crystal	space group	system	theory	remark	result
adsorbed titanium cluster of 3 atoms on single-layer MoTe$_{2}$	-	prior to any reaction with the substrate	r²SCAN+rVV10	this method missed its lab check	energy of the heaped or upright form less the flat-lying form 1.45 eV
Si0.5Ge0.5(100)-(2×1), with one Cl on each dimer atom	-	etch step (*Ge)GeCl3 → *GeCl + GeCl2(g) (GeCl2 leaving; once the site has reacted with 2 HCl), at the Ge that starts bonded to Cl at 2.15, Cl at 2.15, Cl at 2.16 and Ge at 2.49 Å, whose 2.15 Å bond breaks, whose 2.49 Å bond breaks, 1.22 nm² cell	HSE06-D3(BJ)//r²SCAN+rVV10	r2SCAN+rVV10 missed its lab check on barriers; includes the strain of a crowded layer; may include the relief of strain in an etched pit; one random arrangement of the alloy	reverse barrier (from the adsorbed products) 0.93 eV
AlBr$_{2}$Cl(ads) → AlBrCl(ads) + Br(ads) on Al-terminated D023-ZrAl$_{3}$(110)	-	-	harmonic transition-state theory on optB88-vdW//rev-vdW-DF2	the same calculation in rev-vdW-DF2 missed its lab check on barriers	log10 of the forward rate constant in s⁻¹ (200 °C) 11.9; log10 of the forward rate constant in s⁻¹ (300 °C) 12.0; log10 of the forward rate constant in s⁻¹ (400 °C) 12.1; log10 of the backward rate constant in s⁻¹ (300 °C, per site at unit coverages) 10.8; log10 of the reaction probability per collision from the gas (300 °C) 0.0
Aurivillius-phase SrBi2Ta2O9	Cmc21	interstitial Mg	DD-RSH-CAM	-	distance from the Mg atom to its nearest neighbour, O (charge +2) 1.89 Å; distance from the Mg atom to its nearest neighbour, O (charge 0) 1.89 Å
threefold-coordinated Si site (two Si neighbors, one O neighbor) with Cl added to its dangling bond near the SiO$_{2}$/Si(001) boundary	-	1.3 angstroms inside the silicon from interface 1	HSE06	one site in one model; the site was built around H, so may be tight; a lower structure may be missing; not checked against measurements	passivation reaction energy (negative if exothermic) exchanging atoms with Cl2 molecules (Fermi level at mid-gap of Si) -2.96 eV; passivation reaction energy (negative if exothermic) from HCl, releasing 1/2 H2 (Fermi level at mid-gap of Si) -1.98 eV
coherent epitaxial Si$_{0.5}$Ge$_{0.5}$ film on Si(001)	-	Si atom (bonded to 1 H at 1.71 Å and 4 Si at 2.33 to 2.53 Å; bonded to the added H; 6.3 Å into the Si from the interface) at interstitial H (charge -1; 7.3 Å into the Si from the interface) in a stack	HSE06	one small model of the interface	intrinsic-atomic-orbital (IAO) charge of Si (ground state) 0.07 e
Co(acac)3* + O* → Co(acac)2* + CH$_{3}$C(O)$_{2}$CHC(CH$_{3}$)O* step on cobalt (0001)	-	acac: acetylacetonate	RPBE//rev-vdW-DF2	the barrier may be far too high, as the path may not begin at the reactant's lowest pose; DFT didn't follow the whole path	activation barrier from the separately adsorbed reactants 1.24 eV
gas-phase dissociation PdMe2(PMe3)⁺ (rearranged) → PdMe2 + PMe3⁺	-	-	ωB97M-V//ωB97X-D3(BJ)	not checked against measurements	dissociation energy at 0 K 3.65 eV
InGaZnO$_{4}$ (amorphous, low density, 5.24 g/cm³)	-	O atom (neighbours Ga at 1.85 Å (which has 4 O), Ga at 1.99 Å (5 O), In at 2.23 Å (6 O), In at 2.47 Å (5 O); 3.33 Å from the defect) at an O vacancy (charge +2; the missing O was bonded to 2 Ga and 1 Zn; nearest metals Zn at 2.3 Å, Ga at 2.5 Å, Ga at 2.7 Å, In at 3.3 Å and Ga at 3.8 Å), 1 eV broadening applied, energy calibrant: measured ZnO peak	LAK with a full core hole on r²SCAN geometries	not checked against measurements; a learned potential made the glass; includes a lasting rearrangement of the glass	peak cross-section of the O K-edge absorption (1st of 5 peaks) 0.88 Mb; peak cross-section of the O K-edge absorption (2nd of 5 peaks) 0.84 Mb; peak cross-section of the O K-edge absorption (3rd of 5 peaks) 0.83 Mb; peak cross-section of the O K-edge absorption (4th of 5 peaks) 0.66 Mb; peak cross-section of the O K-edge absorption (5th of 5 peaks) 0.71 Mb
gaseous Rh(OH)	-	name: hydroxorhodium	binary-encounter-Bethe (BEB) theory on G0W0 levels//ωB97X-D3(BJ)	not checked against measurements	peak total electron-impact ionization cross section 9.91 Å²; electron energy at the peak of the ionization cross section 76 eV
SiTi	Pnma	vacancy-assisted Ni migration, replacing titanium, paired with a titanium vacancy, with b < c < a	PBEsol on r²SCAN geometries	not checked against measurements; activation energies built on it missed their lab check	migration barrier (along [010]) 3.21 eV; upper bound on the migration barrier (in all three dimensions) 3.71 eV; top of the highest hop in which the guest moves (above the lowest guest-vacancy pair) 0.90 eV
Si	Fd$\bar{3}$m	Zr interstitial at the Lomer dislocation, Burgers vector 1/2⟨110⟩, line along ⟨110⟩, glide plane (001), core structure: 5/7 ring, one defect per 15.4 Å of line	HSE06 on r²SCAN geometries	not checked against measurements; the crystal between the cell's cores is strongly sheared	transition level above the bulk valence band (0/-1, in the bulk) 1.07 eV